Computed values

According to rev-vdW-DF2, the reaction BHOH* → BH* + OH* on Mo(110) (remark: this method missed its lab check) has an E_a from the adsorbed reactant of 0.97 eV. According to rev-vdW-DF2, Ru(10-15): CCHCHC* → 2 CHC* (remark: this method missed its lab check) has an E_a from the adsorbed reactant of 0.84 eV.